First-principles data

- ferroelectric LiNbO3, Ba substituting for Li (BaLi): HSE06 nearest-neighbour Ba–O distance, charge state +1 2.38 Å, displacement of Ba from the lattice site in charge state +1 0.54 Å, nearest-neighbour Ba–O distance, charge state 0 2.39 Å, displacement of Ba from the lattice site in charge state 0 0.56 Å
- monoclinic HfO2, Ba substituting for Hf (BaHf): HSE06 nearest-neighbour Ba–O distance, charge state +2 2.34 Å, displacement of Ba from the lattice site in charge state +2 0.72 Å, nearest-neighbour Ba–O distance, charge state 0 2.34 Å, displacement of Ba from the lattice site in charge state 0 0.54 Å